Computed values

RPBE//r2SCAN+rVV10 predicts that the reaction Hf* + F* + CF3COOH(g) → Hf(CF3COO)* + HF(g) at a top Hf atom (originally bonded to 6 F; already out on the surface, 6.3 Å from its lattice site) on surface-fluorinated monoclinic HfO₂(1̄11) (F coverage: 18.3 atoms/nm²) (in a rebuilt form of the surface, 1.31 nm² cell) (remark: not checked against measurements; the surface has many rebuilt forms, and lower ones may exist; the surface is metastable, as it has a lower form) has a reaction energy for uptake of the ligand of 0.87 eV.
r2SCAN with HSE06 band edges predicts that a nitrogen-on-sulfur substitution in ordered ZnSe₀.₂₅S₀.₇₅ (P4̄3m, No. 215) (an ordered alloy) (remark: a further charge may be stable; this method missed its lab check) has a maximum stable charge state of 0.00 e and a minimum stable charge state of -1 e.
DD-PBE0 on HSE06 geometries gives hydrogen in an interstitial position next to a niobium-on-zirconium substitution in monoclinic zirconium dioxide (charge -1, spin 1/2, about C1 symmetry, nucleus: Nb with 1 H at 1.77 Å and 7 O at 2.08 to 2.34 Å, part of the defect and with the most spin) (remark: not checked against measurements) an eQV_zz/h of the ⁹³Nb nucleus of -47.2 MHz.
HSE06 predicts that nitrogen in an interstitial position next to a silicon-on-hafnium substitution in m-hafnia (charge +2, spin 1/2, about C1 symmetry, nucleus: Si with 4 O at 1.64 to 1.85 Å and 1 N at 1.78 Å, part of the defect, 1.78 Å from the atom with the most spin) (remark: the isotropic part lacks core polarization) has a weakest principal silicon-29 hyperfine coupling of 24.2 MHz, a middle principal silicon-29 HFC value by magnitude of 26.1 MHz and a largest-magnitude principal value of the ²⁹Si hyperfine tensor of 27.2 MHz.
r2SCAN+rVV10 predicts that the band of the O-H stretch of OH bonded to Hf (one mode per cell) at the reacting site after the step Hf-O-H* + AlMe3 → Hf-O-AlMe2* + CH4 (earlier: HfCl4 binds at O-H and loses Cl as HCl, then H2O replaces the grafted group's Cl with OH, releasing HCl (three times)) on (101)-oriented alpha-cristobalite SiO₂ with 4.9 Q3 Si-OH surface sites per nm² (1.6 nm² cell) (remark: such values missed their lab check in r2SCAN+rVV10; the product may have lower forms) has a vibrational frequency in the harmonic approximation of 3866 cm^-1, a ν_anh (Morse estimate) of 3680 cm^-1 and a harmonic frequency with H replaced by D of 2817 cm^-1.
harmonic transition-state theory on r2SCAN+rVV10//rev-vdW-DF2 gives the reaction Ta((CH3)3CN)(N(CH3)2)3(NH)* → Ta((CH3)3CN)(N(CH3)2)2(NH)* + N(CH3)2* on N-terminated ε-TaN(10-11) (remark: the same calculation in rev-vdW-DF2 missed its lab check on barriers) a log10 k_fwd (s⁻¹) at 200 °C of 4.4, a log10 k_fwd (s⁻¹) at 300 °C of 5.9, a log10 k_fwd (s⁻¹) at 400 °C of 6.9 and a common logarithm of the rate constant of the back reaction in s⁻¹ per site, at 300 °C and unit coverages of -8.3.
ωB97M-V/SMD//B3LYP-D4 with no outer waters and a literature proton hydration energy predicts that the acid dissociation [Hg(C₃H₄N₂)(H₂O)₅]²⁺ ⇌ [Hg(C₃H₄N₂)(OH)(H₂O)]⁺ + 3 H₂O + H⁺ in water (ligand, in any protonation state: pyrazole) (remark: this method missed its lab check; the method's mean absolute error on like measurements is 4.1 log units) has a −log₁₀ Ka (T = 25 °C) of -4.4 and a ΔrG⦵(25 °C) of -25.0 kJ mol⁻¹.
r2SCAN-D4/SMD//B3LYP-D4 with no outer waters gives the aqueous conversion of [Ge(H3SiO4)2(OH)4]²⁻ (octahedral, singlet, ligand bound by 2 O, protonated at O ×6) to [Ge(H2SiO4)(H3SiO4)(OH)3]²⁻ (trigonal bipyramidal, singlet, ligand bound by 2 O, protonated at O ×5) (balanced by liquid water; ligand, in any protonation state: silicate) (remark: not checked against measurements) a standard Gibbs energy change at 25 °C of 0.5 kJ mol⁻¹.
RPBE//rev-vdW-DF2 predicts that the reaction Cu(hfac)(cod)* → Cu(cod)* + hfac* on Al-terminated θ-CuAl2(001) precovered with 1.6 hfac per nm² (1.83 nm² cell, cod: 1,5-cyclooctadiene, hfac: hexafluoroacetylacetonate) (remark: the surface itself rearranges; the layer rearranges into a higher form than its reference, and a lower one may exist; an adsorbed state may be short-lived; it may split as it lands; the barrier may be far too high, as the path may not begin at the reactant's lowest pose; the reactant is unbound in this method, so this means little) has an Ea from the adsorbed reactant of 0.80 eV.
r2SCAN gives an interstitial Sn in phosphosilicate glass, one P to every eight Si (charge 0, mean over cells) (remark: the glass is a bond-switching model; charge or spin leaves the guest in some cells) a Q_Bader(Sn) at the saddle point of the migration path of 1.05 e, a total magnetization at the diffusion saddle point of 0.0 μ_B, a closest-atom distance from Sn in the transition-state configuration for migration of 2.24 angstrom and an E_strain(TS) of the amorphous host, migration of 5.29 eV.
r2SCAN gives a Zn atom (bonded to 4 O at 1.90 to 2.06 Å) in amorphous In-Ga-Zn oxide (In:Ga:Zn = 1:1:2) (defect-free, quenched sample 7) (remark: such values missed their lab check; a learned potential made the glass) a zinc-67 quadrupolar coupling C_Q of 21.6 MHz and an EFG tensor asymmetry of 0.80.
r2SCAN+rVV10 gives the reaction La(NMe2)* + Cl* + HNMe2(g) → La(NMe2)2* + HCl(g) at a top La atom (originally bonded to 8 Cl) on LaCl₃(101̄0) surface (1.96 nm² cell) (remark: not checked against measurements) a reaction energy for uptake of the ligand of 1.54 eV.